formula; space group; system; method; volume [Å³ per atom]
LaBiAl2O6 (lanthanum bismuth aluminum oxide); R32; +0.75% biaxial strain in the (0001) plane; DFT (PBE); 11.2